* polar dissociation of an isolated WOF<sub>2</sub> molecule to WOF⁺ and F⁻ by electron impact: ωB97M-V//ωB97X-D3(BJ) (remark: not checked against measurements) thermochemical threshold energy at 0 K 11.66 eV
* the gas-phase reaction La(NEtMe)3 + NH3 → La(NH2)(NEtMe)2 + HNEtMe: CCSD(T)//PBE0-D3(BJ) (remark: not checked against measurements; the saddle lies below the separated products; the reactants first form a complex; the barrier from the reactants' complex may be much higher) activation enthalpy at 298 K (one step, from separated reactants) -39.4 kJ/mol